At the DFT-HSE06 level, Zn_W in free-standing monolayer 2H-WSe2 (remark: such sites, shapes and spins missed their lab check) shows a net spin magnetic moment (q = +1) of 1 μ_B, a minimum Zn–Se distance for defect charge +1 of 2.61 Å, a Bader (QTAIM) charge of the Zn atom, q = +1 of 0.87 e, a minimum Zn–Se distance for defect charge 0 of 2.59 Å, a Bader (QTAIM) charge of the Zn atom, q = 0 of 0.88 e and a net spin magnetic moment (q = -1) of 3 μ_B. At the DFT-r2SCAN level, an O atom (bonded to 1 In, 1 Ga and 1 Zn; 2.72 Å from the defect) at an O vacancy (charge 0; the missing O was bonded to 2 In, 1 Ga and 1 Zn; nearest metals Zn at 1.8 Å, Ga at 1.9 Å, In at 2.6 Å, In at 2.6 Å and Ga at 3.3 Å) in InGaZnO4 (amorphous, low density, 4.75 g/cm³) (remark: not checked against measurements; a learned potential made the glass; with the core hole its sign may differ) shows an O 1s binding energy shift in the initial-state approximation, relative to the O mean in the pristine film of -0.44 eV and an O 1s binding energy shift without final-state effects, relative to the same atom in the absence of the defect of 0.14 eV. According to r2SCAN+rVV10, a C atom (in C4H15HfN2O3Si; bonded to 3 H and N; C-N 1.45 Å) of the adsorbed product of the step Hf-O-H* + SiH(NMe2)3 → Hf-O-SiH(NMe2)2* + HNMe2 (earlier: HfCl4 binds at O-H and loses Cl as HCl, then H2O replaces the grafted group's Cl with OH, releasing HCl (three times)) on (101) face of alpha-cristobalite SiO2 carrying 4.9 hydroxyls per square nanometre as single silanols (coverage 0.61 per nm²) (remark: the product may have lower forms) has a shortest C-H bond distance of 1.09 Å, a longest C-H bond distance of 1.10 Å and a perpendicular height above the outermost heavy atom of the adsorbate-free substrate of 1.2 Å. According to r2SCAN with semicore states, an In atom (bonded to 4 O at 2.03 to 2.14 Å) in a-In2O3 (defect-free, quenched sample 3) (remark: such values missed their lab check, which had only other elements; a learned potential made the glass) has a QCC C_Q for In-115 of -333 MHz. According to RPBE//r2SCAN+rVV10, the etch step (*N)3Si(OH) + H2O(g) → (*N)2Si(OH)2 + *NH (H2O breaking the Si-N back bond) on β-Si3N4(10-10) with NH2 and NH coverages of 4.5 and 4.5 nm⁻² (1.32 nm² cell) (remark: not checked against measurements) has an adsorption energy ΔE_ads of the unreacted species (more negative = more strongly bound) of -0.20 eV and a product energy relative to the separated reactants at the best site found of 0.18 eV. At the RPBE//PBE0-D3(BJ) level, the gas-phase reaction Mo((CH3)3CN)2(N(CH3)2)2 → MoH((CH3)3CN)2(N(CH3)2) + CH3NCH2 (remark: not checked against measurements) shows an enthalpy of reaction at 298 K of 106.2 kJ/mol. At the LAK on r2SCAN geometries level, a Zn atom (bonded to 4 O; 2.68 Å from the defect) at interstitial H (charge +1; as a hydroxyl; nearest metals Zn at 2.5 Å, Zn at 2.5 Å, Zn at 2.6 Å, Zn at 2.6 Å and Zn at 2.6 Å) in amorphous In-Zn oxide (In:Zn = 1:3) (remark: such values missed their lab check; a learned potential made the glass; includes a lasting rearrangement of the glass) shows a ⁶⁷Zn quadrupolar coupling constant C_Q of 18.6 MHz. At the transition-state theory with Eckart tunneling on PBE0-D3(BJ)//ωB97X-D3(BJ) level, the gas-phase reaction CH3CH2SH + cyclo[OSiH2OSiH2OSiH2OSiH2] → CH3CH2SSiH2OSiH2OSiH2OSiH2OH (second reactant: a molecular model of a siloxane ring of four Si; surface modeled: silica) (remark: not checked against measurements) shows a common logarithm of the high-pressure limiting rate coefficient in cm³ molecule⁻¹ s⁻¹ at 100 °C of -31.8, a common logarithm of the high-pressure limiting rate coefficient in cm³ molecule⁻¹ s⁻¹ at 200 °C of -28.4, a common logarithm of the high-pressure limiting rate coefficient in cm³ molecule⁻¹ s⁻¹ at 300 °C of -26.1 and a common logarithm of the high-pressure limiting rate coefficient in cm³ molecule⁻¹ s⁻¹ at 400 °C of -24.5. At the r2SCAN + harmonic transition-state theory level, Cl interstitial migration in IrAl (Pm-3m, No. 221) (remark: not checked against measurements; the real crystal is probably full of vacancies, unlike this ideal one; the small cell strains the interstitial, raising its energy; the small cell strains the saddle, raising its energy; most of the impurity would be trapped at vacancies, so a measured diffusivity would be lower) shows a log₁₀[D(100 °C)/(m² s⁻¹)] of -15.3, a log₁₀[D(400 °C)/(m² s⁻¹)] of -11.5, a log₁₀[D(800 °C)/(m² s⁻¹)] of -9.8, an apparent activation energy of the diffusion coefficient at 400 °C of 0.62 eV and a base-10 logarithm of the Arrhenius prefactor for diffusion in m²/s at 400 °C of -6.8. At the ωB97X-D3(BJ) level, gaseous HOSiH2OSiH2OSiH2OSiH2OH shows a magnitude of the dipole moment of 2.35 D. At the r2SCAN+rVV10 level, Ni(PF3)4/hydroxylated α-Al2O3(0001), bridging OH density 15.3 nm⁻² (coverage 0.73 per nm², intact) (remark: not checked against measurements) shows an E_ads (negative for stable adsorption) of -0.75 eV. At the r2SCAN+rVV10//rev-vdW-DF2 level, the reaction Al3Sc(s) + AlH3(N(CH3)3)(g) → Al4C3(s) + ScN(s) + 6 H2(g) (remark: this method missed its lab check, putting depositions too far uphill) shows an electronic contribution to the reaction energy of -2.58 eV, a Gibbs reaction energy at 200 °C, all gases at 1 bar each of -6.18 eV, a Gibbs reaction energy at 300 °C, all gases at 1 bar each of -6.71 eV and a Gibbs reaction energy at 400 °C, all gases at 1 bar each of -7.25 eV. At the DFT-PBEsol level, Ta at an interstitial site in zinc-blende Si0.5Ge0.5 (F-43m, No. 216) (an ordered alloy, in the lowest form on its migration path) (remark: not checked against measurements) shows a lowest principal value of the force dipole tensor at defect charge q = +1, Fermi level at the top of the valence band (positive when it dilates the crystal) of 5.0 eV, an elastic dipole tensor, middle principal component, q = +1, EF at VBM, positive if the defect expands the lattice of 5.0 eV and a largest principal value of the elastic dipole tensor in charge state +1 with the Fermi level at the VBM (positive for lattice expansion) of 5.6 eV. According to r2SCAN with semicore states, an O atom (bonded to 2 In and 1 Ga at 1.86 to 2.24 Å) in a-In-Ga-O (cation ratio In:Ga = 1:1) (defect-free, quenched sample 3) (remark: such values missed their lab check; a learned potential made the glass) has a ¹⁷O quadrupole coupling constant (C_Q) of 5.62 MHz. At the ωB97M-V//ωB97X-D3(BJ) level, the gas-phase ion-pair dissociation e⁻ + SiBr2I2 → SiBr2I⁺ + I⁻ + e⁻ (remark: not checked against measurements) shows a thermodynamic threshold energy at 0 K of 7.37 eV. According to HSE06 + Boltzmann transport with a constant mean free path, LaRu3B2 (P6/mmm, No. 191) (r2SCAN structure) (remark: not checked against measurements) has an orbital contribution to the transverse MR ratio (3-axis avg., B·λ = 100 T·nm) of 1.1 %, an orbital contribution to the transverse MR ratio (3-axis avg., B·λ = 1000 T·nm) of 32 %, an orbital LMR at B × MFP = 100 T nm (mean of three axes) of 0.44 % and an orbital LMR at B × MFP = 1000 T nm (mean of three axes) of 11 %. At the optB88-vdW//rev-vdW-DF2 level, the reaction Ir(cyclo[CCHCHCHCH])(CO)2* → Ir(CO)2* + cyclo[CCHCHCHCH]* on Si-terminated IrSi(011) (axes b < a < c) (remark: the same calculation in rev-vdW-DF2 missed its lab check) shows a reaction barrier measured from the adsorbed reactant of 0.62 eV. At the RPBE level, Ag adatom on Ag(1 ML)/W(110), pseudomorphic (remark: the same calculation in r2SCAN+rVV10 missed its lab check on metal adatoms; the clean slab's structure differs between functionals; the added element's arrangement is assumed) shows an adsorption energy relative to the free atom (negative = bound) of -1.771 eV. At the r2SCAN+rVV10 level, tricarbonyl(trimethylenemethane)ruthenium adsorbed on a full inhibitor layer of (dimethylamino)trimethylsilane (bound by SiMe3(NMe2) + H* → SiC3H9* + C2H7N; 2.5 per nm²) on amorphous HfO2 with 6.7 OH per nm² (1.19 nm² cell) (remark: not checked against measurements; one patch of a glass that a learned potential made) shows a molecular adsorption energy, E(surface + molecule) − E(surface) − E(molecule) of -0.72 eV. At the DFT-r2SCAN level, substitutional Y in Al (Fm-3m, No. 225) (remark: the same calculation in PBEsol missed its lab check) shows a diagonal component of the isotropic elastic dipole tensor, P11 = P22 = P33 (positive for lattice expansion) of 10.2 eV. According to transition-state theory on HSE06-D3(BJ)//r2SCAN+rVV10, the etch step H2O2(g) → H2O (near the surface, with no covalent bond to it) + O (on the site's own Si and its neighbour Si), with the surface's Si-Si parted (the first reaction of H2O2 near the Si-H end group's bond of (*Si)2(*SiH)SiH) on Si(100)-(2×1) surface with every surface dimer terminated by one H per atom (1.18 nm² cell) (remark: r2SCAN+rVV10 missed its lab check on barriers; another bond may react more easily) has a log10 of the pseudo-first-order rate constant in s⁻¹ per free site, from the gas at 1 Torr and 25 °C of -14.0, a log10 of the pseudo-first-order rate constant in s⁻¹ per free site, from the gas at 1 Torr and 250 °C of -6.9, a log10 of the pseudo-first-order rate constant in s⁻¹ per free site, from the gas at 1 Torr and 600 °C of -2.9, a log10 of the surface reaction rate constant in s⁻¹ at 25 °C, from the adsorbed state of -7.6, a log10 of the surface reaction rate constant in s⁻¹ at 250 °C, from the adsorbed state of 1.0 and a log10 of the surface reaction rate constant in s⁻¹ at 600 °C, from the adsorbed state of 5.6. According to BEEF-vdW on rev-vdW-DF2 geometries, an ordered monolayer of the thiol C6H5F9S (R-SH → RS* + ½ H2, R = 1H,1H,2H,2H-perfluorohexyl) on clean Ag(111) (3.47 molecules per nm², 1 per cell) (remark: this kind of calculation missed its lab check; without the metal adatoms that real thiolates bind; such changes were mostly too negative) has a work function difference (coated minus uncoated) of 1.18 eV. According to B3LYP-D4/C-PCM with no outer waters, the dication [Fe(C2H7O7P2)(H2O)4]²⁺ in water (octahedral, sextet, ligand bound by 2 phosphoryl O, protonated at alcohol O and phosphoryl O ×3; ligand, in any protonation state: 1-hydroxyethane-1,1-diphosphonate) has a d(O–H) of the most positively charged hydrogen of 0.976 Å, a vibrational ZPE of 577.0 kJ/mol and a CN_Fe of 6. At the r2SCAN+rVV10//rev-vdW-DF2 level, the (111) surface of HfSi (Pnma) (outer planes as cut: Hf/Hf/Si/Hf at depths of 0.0/0.3/0.6/0.7 Å, axes: 6.9 × 3.8 × 5.2 Å) (remark: not checked against measurements) shows a work function Φ of 3.50 eV.